## Y₆InS₄ (Cmcm, orthorhombic)
DFT (r2SCAN) results
reflectance (450 nm): 37 %
reflectance (550 nm): 51 %
reflectance (633 nm): 57 %
reflectance (650 nm): 57 %

## Am (Fm3̄m, cubic)
DFT (r2SCAN) results
reflectance (450 nm): 56 %
reflectance (550 nm): 56 %
reflectance (633 nm): 55 %
reflectance (650 nm): 55 %

## La₃Rh₄Ga₂ (C2/m, monoclinic)
DFT (r2SCAN) results
reflectance (450 nm): 51 %
reflectance (550 nm): 52 %
reflectance (633 nm): 53 %
reflectance (650 nm): 53 %

## LaIr₂SnAs (P4/nmm, tetragonal)
DFT (r2SCAN) results
reflectance (450 nm): 43 %
reflectance (550 nm): 40 %
reflectance (633 nm): 47 %
reflectance (650 nm): 48 %

## Ba4Ir2CuZn (P-6m2)
r²SCAN+rVV10 results
reflectance (450 nm): 47 %
reflectance (550 nm): 41 %
reflectance (633 nm): 39 %
reflectance (650 nm): 38 %

## YAuZn₂Al (Imm2, orthorhombic)
DFT (r2SCAN) results
reflectance (450 nm): 48 %
reflectance (550 nm): 50 %
reflectance (633 nm): 59 %
reflectance (650 nm): 61 %

## LaNiZnN (P4/nmm, tetragonal)
DFT (r2SCAN) results
reflectance (450 nm): 44 %
reflectance (550 nm): 51 %
reflectance (633 nm): 51 %
reflectance (650 nm): 51 %

## Ca₄Pt₃ (R3̄m, rhombohedral)
DFT (r2SCAN) results
reflectance (450 nm): 59 %
reflectance (550 nm): 51 %
reflectance (633 nm): 52 %
reflectance (650 nm): 51 %

## La₂PdPt₃As₄ (P4̄m2, tetragonal)
DFT (r2SCAN) results
reflectance (450 nm): 46 %
reflectance (550 nm): 44 %
reflectance (633 nm): 43 %
reflectance (650 nm): 43 %

## Y₈BTe₄Se₃ (R3̄m, rhombohedral)
r²SCAN+rVV10 results
reflectance (450 nm): 24 %
reflectance (550 nm): 24 %
reflectance (633 nm): 35 %
reflectance (650 nm): 38 %

## Ni₅GeP (P4/mmm, tetragonal)
DFT (r2SCAN) results
reflectance (450 nm): 53 %
reflectance (550 nm): 58 %
reflectance (633 nm): 60 %
reflectance (650 nm): 61 %

## Y3Mg3PdCuGa (P-6)
DFT (r2SCAN) results
reflectance (450 nm): 59 %
reflectance (550 nm): 67 %
reflectance (633 nm): 57 %
reflectance (650 nm): 57 %